We ran PET-OMat-S+D3(BJ) (machine-learned potential) on ZnCd₅Se₄Te₂ in P3m1, no. 156 and found that its isotropic shear modulus μ (Hill approximation) is 13.86 GPa, its isotropic Young's modulus in the Voigt–Reuss–Hill (VRH) scheme is 37.82 GPa, its elastic tensor component C11 is 63.19 GPa, its elastic tensor component C12 is 38.14 GPa, its elastic tensor component C13 is 33.53 GPa and its elastic tensor component C33 is 82.01 GPa.
We ran HSE06+D3(BJ) on C₁₀H₂₄Cu₂N₄O₈ in P1̄, no. 2 (at 1 GPa) (remark: not the ground state; doubtful) and found that its harmonic mean of the directional hole effective masses is 2.472 m0.
We ran DFT (LDA) on RbBrCl₂ in R3̄m, no. 166 (+2% biaxial strain in the (0001) plane) and found that its elastic strain energy is 3.320 meV/atom and its mean biaxial stress (tension positive) is 0.885 GPa.
When argyrodite Li₆PO₅Br (+1.5% biaxial strain in the (001) plane, other dimensions held) is calculated with DD-PBE0, the calculated lowest direct band-gap energy E_dir is 8.525 eV.